* arsenolite (As4O6) (Fd-3m): DFT (r2SCAN) static k value 4.3; vs lab value: static permittivity 3.3 (senarmontite type)
* lithium aluminium chloride (I-4): r2SCAN+rVV10 computed min. direct gap 6.54 eV
* BaMo2As2 (Amm2): r2SCAN+rVV10 spin polarization of the current (negative for minority spin) 0.0 %, rms group velocity of electrons at the Fermi energy 1.95 10⁵ m/s, ωp,min over all directions 0.76 eV, ρ × λ 53.5 10⁻¹⁶ Ω m², ρλ along the best axis 25.3 10⁻¹⁶ Ω m², (ρλ)_max (worst axis) 124.8 10⁻¹⁶ Ω m²
* AgLi15S8 (F-43m): r2SCAN+rVV10 E_form -1.42 eV/atom
* GeSb (P-3m1): r2SCAN+rVV10 magnetic moment per atom 0.00 μB/atom
* CSc2Tl (P6_3/mmc): isotropic Eliashberg theory in PBEsol isotropic Eliashberg Tc 0.0 K
* Li2PtSn (F-43m): DFT (r2SCAN) average C_abs/V of a small sphere in water (λ = 700–1350 nm) 1.8 μm² per μm³, average C_abs/V of a small sphere in water (λ = 400–700 nm) 47.7 μm² per μm³
* AcPd3 (R-3m): DFT (r2SCAN) E_form -0.75 eV/atom
* BaH2Se2 (P-1): r2SCAN+rVV10 magnetic moment per atom 0.00 μB/atom
* BiTeI (P3m1): HSE06+D3 mean atomic volume 35.6 A^3/atom
* LiPd2Y2 (P4/mbm): a learned potential, quasi-harmonic to first order, on a structure that the potential relaxed and DFT didn't αL (directional avg., 300 K, ML potential) 10.5 ppm/°C, average linear CTE (300–1000 K, MLIP) 10.9 ppm/°C, average Grüneisen parameter at room temperature from a machine-learning potential 1.22, thermal pressure coefficient at room temperature from a machine-learning potential 2.23 MPa/K, a-axis CTE at room temperature (MLIP) 14.6 ppm/°C, linear thermal expansion coefficient along the b axis at room temperature from a machine-learned potential 14.6 ppm/°C
* Lu2C3Cl2 (I4/mmm): r2SCAN+D4 magnetic moment per atom 0.00 μB/atom
* Sc2Mo3GaSi3 (P-1): DFT (r2SCAN) mean atomic volume 15.8 A^3/atom
* BaSrO2 (R-3m): DFT (r2SCAN) computed energy gap 3.03 eV
* CsMoNbO6 (Ima2): r2SCAN with independent particles and HSE06's gap, where absorption reaches 1 per μm (remark: by direct transitions alone, 0.15 eV above the indirect gap) absorption onset (α = 1 μm⁻¹) 4.17 eV
* trigonal dititanium carbide (R-3m): r2SCAN+rVV10 mean atomic volume 13.1 A^3/atom
* NbS4Si (P-3m1): r2SCAN, for the best-conducting or the mean polarisation photon energy at which the interband ε2 reaches 1 for the best-conducting or the mean polarization 0.54 eV
* Ga2O6U (P-31m), temperature: 300: Boltzmann equation in PET-OMat, on a structure that the potential relaxed and DFT didn't ratio of coherences' conductivity κC to total lattice thermal conductivity at room temperature (Boltzmann equation, machine-learned force field) 6 %, 4-phonon scattering normalised by total scattering for heat-transporting modes at room temperature (phonon Boltzmann equation, MLFF) 3 %, cutoff MFP giving half of the total lattice thermal conductivity at room temperature by the BTE with a machine-learned force field 42.2 nm
* Pd3Rb2S4 (Fddd): hybrid DFT (HSE06) E_form -0.89 eV/atom
* As2LiMg2Na (P6_3mc): r2SCAN+rVV10 magnetic moment per atom 0.00 μB/atom
* NaTe (P6_3/mmc): DFT (r2SCAN) mean atomic volume 32.3 A^3/atom
* LTON (Ima2): a calculation of effective masses (r2SCAN on HSE06's structure, without spin-orbit coupling) average effective mass of holes 0.77 m₀, DOS effective mass of electrons mde 1.92 m₀, effective electron mass mn* in the direction of lowest mass 0.49 m₀, heaviest principal electron mass 3.97 m₀, vertical energy gap from the conduction band edge to the next band up 0.09 eV, hole density-of-states effective mass 2.39 m₀
* Ba2YTaO6 (I4/m): DD-r2SCANH with spin-orbit coupling difference between the lowest direct and fundamental band gaps (E_dir − Eg) in DD-r2SCANH 0.00 eV
* Ca2H (R-3m), no spin: DFT (r2SCAN) computed energy gap 0.00 eV